Calculated properties

| crystal | method | Hirshfeld charge on the Ti in the first product [e] | Ge-F distance (new bond in the second product) [Å] | Ge-F Mayer bond order (new bond in the second product) | Hirshfeld charge on the Ge in the second product [e] |
|---|---|---|---|---|---|
| gas-phase reaction between TiF4 and GeH3 yielding TiF3 and GeH3F by abstraction | ωB97X-D3(BJ) | 0.78 | 1.75 | 0.92 | 0.41 |